Computed values

r2SCAN+rVV10 gives the etch step *PtF + *F → PtF2(g) (the Pt is an adatom, and takes F from the terrace) on Pt(111) with 0.9 F per nm² on its terrace (1.07 nm² cell) (remark: its electronic state is in doubt) a ΔZPE of the barrier of -0.01 eV.

r2SCAN predicts that an In atom (bonded to 6 O; 3.87 Å from the defect) at interstitial H (charge -1; as H on metal; nearest metals Zn at 1.7 Å, In at 1.9 Å, Zn at 3.2 Å, Ga at 3.3 Å and Ga at 3.3 Å) in amorphous In-Ga-Zn oxide (In:Ga:Zn = 1:1:2) (remark: not checked against measurements; a learned potential made the glass; usually not the lowest form at this charge; without the cell's charged background, about 0.2 eV higher per unit of positive charge; with the core hole its sign may differ) has an In 1s XPS binding energy shift (initial-state approximation) referenced to the mean of all In sites in the defect-free film of -0.06 eV and an In 1s binding energy shift in the initial-state approximation, relative to the same atom without the defect of 0.03 eV.

r2SCAN on r2SCAN+rVV10 geometries gives a C atom (bonded to 2 H, O and C; C-O 1.50 Å, C-C 1.50 Å) of intact adsorbed Si(OEt)4 on pristine p(2×2)-reconstructed Si(100) with buckled dimers (areal coverage of 0.85 per square nanometer) (remark: at best metastable, as a reacted form is lower; less sure, as electrons probably drifted into a level that the hole pulls down) a final-state partial charge on C from Bader analysis, including the charge of the core hole of -0.70 e and a Bader electron gain ΔN of the adsorbate in response to core ionization (overestimates the transferred charge) of 0.21.

PBE0-D3(BJ)/SMD//B3LYP-D4 with 12 explicit outer waters predicts that the aqueous half-reaction [CeCl(H2O)7]³⁺ + e⁻ ⇌ [CeCl(H2O)7]²⁺ (remark: the method's mean absolute error on like measurements is 0.19 V) has a standard redox potential (vs. SHE) of 2.03 V.

transition-state theory on optB88-vdW//r2SCAN+rVV10 gives the reaction O-H* + Ru(EtCp)(dmpd) → O-Ru(EtCp)* + Hdmpd (Ru(EtCp)(dmpd) = (2,4-dimethylpentadienyl)(ethylcyclopentadienyl)ruthenium) at a full inhibitor layer of butylphosphonic acid (bound by BuPO3H2 + OH* → PC4H10O3* + H2O; 0.7 per nm²) on methylated amorphous SiO$_2$ with 2.8 × 10¹⁴ Si-CH$_3$/cm² and 1.4 × 10¹⁴ OH/cm² (SiOCH model) (1.45 nm² slab cell, gas phase at 10 Pa) (remark: not checked against measurements; from a constrained structure, not a true saddle; one patch of a glass that a learned potential made; the slab may have a lower form; the top may be a constrained point on the way into the layer; with estimated vibrations) a log10 of the forward rate constant from the adsorbed state (s⁻¹) at 250 °C of -6.6.

DD-PBE0 on HSE06 geometries predicts that a nearest-neighbor V$_\text{Ge}$–V$_\text{Ge}$ pair in α-germanium (at the measured lattice, charge -3, spin 1/2, about C1 symmetry, nucleus: Ge with 3 Ge at 2.48 to 2.52 Å, 3.29 Å from the atom with the most spin) (remark: probably depends on the cell's size; sensitive to the k-mesh) has a net spin within the atom's Voronoi cell of 0.078 electrons.

HSE06 on r2SCAN geometries predicts that an O vacancy (charge +1; the missing O was bonded to 3 In; nearest metals In at 1.9 Å, In at 2.0 Å, In at 2.6 Å, Ga at 2.9 Å and In at 3.1 Å) in reduced-density amorphous InGaZnO$_4$ (ρ = 5.53 g cm⁻³) (remark: not checked against measurements; a learned potential made the glass; this form is never the stable one in HSE06) has a root-mean-square width of the entire electron spin resonance spectrum arising from indium, gallium and hydrogen hyperfine interactions of 300.4 mT, an overall ESR hyperfine broadening from In, Ga and H nuclei (standard deviation σ, single dominant nucleus excluded) of 158.0 mT and a participation ratio (PR) of the spin density as a fraction of a roughly 170-atom cell of 0.046.

PBE0-D3(BJ) gives the gas-phase reaction Si(CH2Ph)Cl3 → SiCl3 + CH2Ph a bond dissociation enthalpy at 298 K of 320.9 kJ/mol and an entropy of reaction at 298 K and 1 bar of 187 J/(mol K).

r2SCAN+rVV10//rev-vdW-DF2 gives the elementary step CHC(O)O* + * → CO$_2$* + CH* on Ru(10-11) (remark: not checked against measurements) a reaction energy relative to isolated adsorbed species, without coadsorbate interactions of -1.20 eV.

RPBE//rev-vdW-DF2 gives the elementary step H$_2$O* → OH* + H* on Mo(110) precovered with 2.3 cyclopentadienyl groups per nm² (slab area 1.75 × 10⁻¹⁴ cm² per cell) an activation barrier relative to the adsorbed reactant of 0.45 eV and a reverse reaction barrier with respect to separately adsorbed products of 1.58 eV.

r2SCAN predicts that the Cl$_\text{As}$ defect in B3 aluminum arsenide (net charge +2 e) (remark: rough, as an atom is too loosely held to be harmonic) has a Cl–Al stretching force constant for the nearest Al atom of -0.7 eV/Å², a k$_{stretch}$(Cl–Al) for the 2nd–3rd closest Al atoms to Cl of -1.0 eV/Å² and a k$_{stretch}$(Cl–Al) for the 4th nearest Al of -1.0 eV/Å².

r2SCAN predicts that the N_O substitution in the TaN(001)/amorphous SiO$_2$/TaN(001) sandwich containing 4.0 extra O per nm² (2.3 angstrom from the electrode's outer atomic plane at interface no. 1, bonding partners 1 Si and 1 Ta, 8.0×10¹³ per square centimetre) (remark: one site in one model; only its sign was checked against measurements) has a shift in electron barrier height (positive if the EWF increases) of -0.02 eV.

CCSD(T)//ωB97X-D3(BJ) predicts that the gas-phase dissociative electron attachment e⁻ + SiF(NMe2) → SiF⁻ + NMe2 (remark: not checked against measurements) has a 0 K thermochemical limit for the reaction of 3.39 eV.

HSE06 (relaxed in HSE06) + transition-state theory with r2SCAN prefactors gives interstitial H in amorphous Ga-Zn-O with an Ga/Zn atomic ratio of 1/5 (average over sites) (remark: a learned potential made the glass; not checked against measurements; a larger cell would probably lower r2SCAN's barrier at most sites) a base-10 logarithm of the transition-state-theory rate (per second) for metal-bound H to hydroxyl conversion over the lowest barrier, q = -1, 100 °C of 0.1, a base-10 logarithm of the transition-state-theory rate (per second) for metal-bound H to hydroxyl conversion over the lowest barrier, q = -1, 250 °C of 3.8 and a base-10 logarithm of the transition-state-theory rate (per second) for metal-bound H to hydroxyl conversion over the lowest barrier, q = -1, 400 °C of 5.9.

rev-vdW-DF2 gives Ir(EtCp)(cod) adsorbed on Ir(211) (cod: 1,5-cyclooctadiene) a ΔE$_{ZPE}$,ads of -0.12 eV, a Bader net charge Q$_{ads}$ of -0.16 e, an adsorption-induced work function shift Δφ for a surface area of 1.82 nm² per adsorbate of -1.15 eV and a highest unscaled harmonic adsorbate frequency ω$_{max}$ of 3020 cm^-1.

r2SCAN-D4//ωB97X-D3(BJ) predicts that the gas-phase dissociative ionization e⁻ + AlMe2(OAc) → AlMe(OAc) + CH3⁺ + 2 e⁻ (remark: not checked against measurements) has a 0 K thermochemical limit for the reaction of 13.57 eV.

r2SCAN with spin–orbit coupling predicts that MoAl12 in Im-3 (r2SCAN structure) has an average Fermi velocity of 6.23 ×10⁵ m/s.

scalar-relativistic r2SCAN gives a pair of neutral Be and Ga atoms in vacuum (lowest-energy electronic state found) an energy of the highest occupied orbital at an internuclear distance of 0.35 Å of -6.33 eV, an energy of the highest occupied orbital at an internuclear distance of 0.4 Å of -6.24 eV, an energy of the highest occupied orbital at an internuclear distance of 0.45 Å of -6.09 eV, an energy of the highest occupied orbital at an internuclear distance of 0.5 Å of -5.88 eV, an energy of the highest occupied orbital at an internuclear distance of 0.6 Å of -5.48 eV and an energy of the highest occupied orbital at an internuclear distance of 0.7 Å of -5.36 eV.

optB86b-vdW on r2SCAN geometries gives vacancy-assisted Pt migration in cubic titanium carbide in No. 225 (C-substitutional, in a pair with V_C, rich limits at Δμ$_i$ = 0 or zero vacancy formation energy, whichever is reached first, without other compounds) (remark: the same calculation in r2SCAN missed its lab check; diffusion in real samples may be far faster) an activation energy for diffusion including vacancy formation in the titanium-rich limit of 2.52 eV and an activation energy for diffusion including vacancy formation in the carbon-rich limit of 3.39 eV.

B3LYP-D4/C-PCM with no outer waters predicts that aqueous [MoF2(OH)4]²⁻ (octahedral, triplet) has a shortest bond distance d(Mo–F) of 2.037 Å, a length of the longest molybdenum–fluorine bond of 2.062 Å, a shortest Mo–O(hydroxide) distance of 1.976 Å and a maximum Mo–O bond length to a hydroxide ligand of 2.061 Å.

binary-encounter-Bethe (BEB) theory on Hartree-Fock orbitals with an ωB97M-V threshold predicts that gaseous TaH4 (name: tantalum tetrahydride) (remark: not checked against measurements; Hartree-Fock's electronic state may differ from DFT's) has a peak total electron-impact ionisation cross-section of 7.04 Å² and a peak position of the electron-impact ionization cross section of 62 eV.

DD-PBE0 on HSE06 geometries gives a nearest-neighbor H$_\text{i}$–F$_\text{i}$ pair in baddeleyite-type hafnium oxide (charge +1, spin 1/2, about C1 symmetry, nucleus: Hf with 7 O at 2.04 to 2.24 Å, 4.25 Å from the atom with the most spin) a net spin within the atom's Voronoi cell of 0.006 electrons.

r2SCAN on HSE06 geometries predicts that the Ni$_\text{Ga}$ defect in β-gallium oxide (charge 0, spin 1/2, on the Ga site with 6 O at a mean 2.00 Å, about C1 symmetry, nucleus: O with 3 Ga at 1.88 to 2.13 Å and 1 Ni at 1.89 Å, 1.89 Å from the atom with the most spin) (remark: the sign means little, as η is near 1) has a nuclear quadrupole coupling constant of ¹⁷O of -3.43 MHz.

PBEsol predicts that Al/Cl co-substituted rutile TiO$_2$ (1 Ti-site Al and 1 O-site Cl per 8 f.u.) (lowest-energy configuration found, relaxed at zero stress, space group Cm, ideal rutile axes a ≤ b, single domain, clamped, 0 K) (remark: the same calculation in r2SCAN+rVV10 missed its lab check; the cell is polar, so this may be a frozen ferroelectric's response; undoped rutile TiO2 comes out much too soft) has a ΔD/(ε$_0$ ΔE) along c between E = ±1 MV/cm of 82.0, an induced polarization at 1 MV/cm in the stiffer direction along the c axis of 6.85 μC/cm², a dielectric energy density at 1 MV/cm along the stiffer of the ±c directions of 3.31 J/cm³, an electric polarisation induced by a 1 MV/cm field in the more polarisable sense of the c axis of 7.49 μC/cm² and an ESD at 1 MV/cm (along c, softer polarity) of 3.73 J/cm³.

optB86b-vdW on r2SCAN geometries gives vacancy-assisted Cu migration in hexagonal tantalum disilicide in No. 180 (substituting for Ta, as a complex with a vacant Ta site) (remark: not checked against measurements; an upper bound; activation energies built on it missed their lab check) a 3D migration barrier of 5.15 eV and an E$_{saddle}$,max (solute hops) − E$_{min}$ (solute–vacancy pair) of 1.70 eV.

r2SCAN+rVV10//rev-vdW-DF2 gives Rh(EtCp)(chd) adsorbed on Rh(211) (chd: 1,3-cyclohexadiene) (remark: the same calculation in rev-vdW-DF2 missed its lab check on binding energies; the slab's lower magnetic state isn't used) a free energy of adsorption with harmonic vibrational contributions at 200 °C and 10 Pa of -2.91 eV, a free energy of adsorption with harmonic vibrational contributions at 300 °C and 10 Pa of -2.60 eV and a free energy of adsorption with harmonic vibrational contributions at 400 °C and 10 Pa of -2.30 eV.

HSE06 gives V_Si near the 4H-SiC/SiO$_2$ interface, SiO$_2$ on both polar faces (site bound to 4 C in 4H-SiC, 1.3 Å from interface 2, where its (000-1) carbon face meets SiO$_2$) (remark: one site in one model; a metastable level; the defect moves or rebonds away from this site; this method missed its lab check) a vertical transition level for charge +1 to 0 above the VBM of 4H-SiC of 2.93 eV, a Franck-Condon relaxation energy in charge state 0 after the vertical transition from +1 of 0.31 eV, a vertical transition level for charge 0 to +1 above the VBM of 4H-SiC of 2.01 eV, a Franck-Condon relaxation energy in charge state +1 after the vertical transition from 0 of 0.61 eV and a 1D configuration coordinate offset ΔQ, charge states +1/0 of 1.1 amu^½ Å.

harmonic transition-state theory on RPBE//rev-vdW-DF2 gives the decomposition of TiCl$_4$* into TiCl$_3$* and Cl* over Si/Ti-terminated TiSi$_2$(131) in the C54 phase (lattice constants ordered a < b < c) (remark: the saddle has no imaginary mode on a rigid slab; it probably has a faster way to split) a log10 of the rate constant of the forward reaction in s⁻¹ at 200 °C of 13.0, a log10 of the rate constant of the forward reaction in s⁻¹ at 300 °C of 13.1, a log10 of the rate constant of the forward reaction in s⁻¹ at 400 °C of 13.1, a log10 of the site-normalized backward rate constant in s⁻¹ at unit coverages, 300 °C of -0.6 and a common logarithm of the reaction probability per molecule striking the surface from the gas at 300 °C of 0.0.

rev-vdW-DF2 predicts that an ordered monolayer of the phosphonic acid C4H11O3P (R-PO(OH)2 → RPO3H* + H*, R = butyl, H* on a surface anion) on bare anatase TiO2(101) (remark: not checked against measurements; a small difference, which magnifies errors; at one density or more, protons moved, so the layer isn't quite the equation's product) has a ΔE per added molecule (3.45 → 5.17 molecules/nm², ΔE < 0 favorable) of -1.6 eV.

PBE0-D3(BJ)//ωB97X-D3(BJ) predicts that the ligand-exchange pathway from MoCl$_5$ + BH$_3$ to MoHCl$_4$ + BH$_2$Cl in the gas phase (remark: not checked against measurements) has a transition-state enthalpy at 298 K (relative to the separated reactants, doublet path, step 2 of 2) of -47.6 kJ/mol.

r2SCAN-D4/SMD//B3LYP-D4 gives the aqueous cleavage of the Ti-N bond of Ti(NH2)3-NHTi(NH2)3 (a cluster model of a nitrogen-rich nitride of Ti) by HF (3 further explicit waters, etchant at 1 mol/L, a path on which the metal first binds the new group) (remark: this method missed its lab check; includes the metal's uptake of water; the metal may hold too few waters; forms with a further bridge, which can be much lower, were left out) a ΔG of the reactant complex vs. separated reactants (25 °C) of -376.1 kJ/mol, a ΔG of TS1 for Ti-F bond formation at 25 °C with respect to the separate reactants of -374.4 kJ/mol, a relative free energy of the pre-cleavage intermediate carrying a new non-aqua ligand on the metal (25 °C, sum of isolated reactants set to zero) of -410.8 kJ/mol, a Gibbs energy at 25 °C of the second transition state, where the titanium–nitrogen bond breaks, referenced to infinitely separated reactants of -390.7 kJ/mol and a ΔG of the product complex vs. separated reactants (25 °C) of -409.0 kJ/mol.

r2SCAN+rVV10//rev-vdW-DF2 predicts that the reaction Al(CH3CH(CH2)CH3)3I* + Cu* → Al(CH3CH(CH2)CH3)2I* + Cu(CH3CH(CH2)CH3)* on Al-terminated θ-CuAl2(001) (remark: this method puts whole depositions too far uphill; the surface itself rearranges) has a reaction energy relative to isolated adsorbed species, without coadsorbate interactions of -0.33 eV.